Crystal & Space group & System & Theory & Direction-averaged surface stress (tensile positive) [N/m] \\
\hline
YRu$_{2}$P$_{2}$ & I4/mmm & (103) face, terminated by Ru over P & r²SCAN & 1.6 \\